First-principles data

According to SevenNet-0 (machine-learned potential), EuLi4P3 in P4/mmm has a formation energy of -0.81 eV per atom.
According to PET-OMat-S (machine-learned potential), Al₆PtNi₃Ru₂ in P4/mmm has a formation energy of -0.72 eV per atom.
According to PET-OMat-S (machine-learned potential), ZnMg₅S₂Te₄ in Cm has a formation energy of -0.95 eV per atom.
According to r2SCAN, Rb2Sc2Bi2Se in I4/mmm has a formation energy of -1.04 eV per atom.
According to TPSS, In3Ga3PSb5 in Pmm2 (remark: doubtful: it includes the strain energy of another functional's geometry) has a formation energy of 0.02 eV per atom.
At the SCAN level, TiSi2O6 in C222 (remark: doubtful: it includes the strain energy of another functional's geometry) shows a formation energy of -3.13 eV per atom.
According to r2SCAN, Ni₅Mg in Cmmm (remark: doubtful) has a formation energy of -0.01 eV per atom.
According to PBEsol, Ba2MnMoO6 in Fm-3m has a formation energy of -2.49 eV per atom.
At the rVV10 level, C₂H₉N₄Se₄P in Cc shows a formation energy of -0.12 eV per atom.
According to PBEsol, Ni₄FeCo₃ in Cm has a formation energy of 0.00 eV per atom.
At the LDA level, MoTaSnS₆ in P3m1 (remark: doubtful: it includes the strain energy of another functional's geometry) shows a formation energy of -0.77 eV per atom.
According to MACE-MPA-0 (machine-learned potential), Zr2YSe4 in P2/m has a formation energy of -1.47 eV per atom.